Simulation summary

formula & symmetry & case & expt. & theory & remark & result \\
\hline
SrTiO3 & P4mm & - & SrTiO3 (Pm-3m): band gap 3.2 eV (298 K) & GW (G0W0@PBE) & - & calculated energy gap 3.4 eV \\
PtNiSi$_{2}$ & Pmn2$_{1}$ & +0.75% uniaxial strain along [010] & - & DFT-PBEsol & - & maximum first-shell bond length around nickel 2.806 angstrom; mean transverse normal strain -0.251 % \\
SnSi$_{5}$C$_{2}$Ge$_{4}$ & Pm & -0.5% biaxial strain in the (001) plane & - & DFT-PBEsol & - & maximum first-shell bond length around silicon 2.501 angstrom; strain along the (001) plane normal 0.385 % \\
Ga$_{2}$AlP$_{3}$ & P3m1 & - & - & DFT (LDA) & - & calculated energy gap 1.4 eV \\
Pt2GeSi & P4/mmm & at 8 GPa & - & DFT (LDA) & - & electronic density of states near the Fermi level (within about 0.2 eV) 0.474 states/eV per atom; Fermi-surface average of v$_{F}$ 6.958 10⁵ m/s \\
HgZn$_{3}$O$_{4}$ & P3m1 & - & - & AM05 & doubtful: it includes the strain energy of another functional's geometry & E$_{f}$ -1.1 eV atom⁻¹ \\
Al$_{3}$P$_{2}$As & Cm & - & - & DFT-PBEsol & - & volume 21 Å^3/atom \\
carbon & Fd$\bar{3}$m & +2% biaxial strain in the (110) plane & - & PBEsol+D3(BJ) & - & lowest optical phonon frequency at Γ (imaginary shown as negative) 1244 1/cm \\
BaPbRu$_{2}$O$_{6}$ & I$\bar{4}$2m & - & - & DFT-PBEsol & - & magnetization M 0.3 Bohr magnetons per atom \\
Ba$_{3}$ZrHf$_{2}$O$_{9}$ & Cmmm & - & - & DFT-PBE & - & volume 15 Å^3/atom \\
Ag$_{5}$Al$_{3}$ & C2 & on the lattice of Mg5Al3 & - & DFT (LDA) & - & average nearest-neighbor distance 2.916 angstrom; mean bond length between the Ag site and its 12 nearest neighbours 3.018 angstrom \\
PZT 50/50 & P4/mmm & - & - & PW91 & doubtful: it includes the strain energy of another functional's geometry & E$_{f}$ -2.5 eV atom⁻¹ \\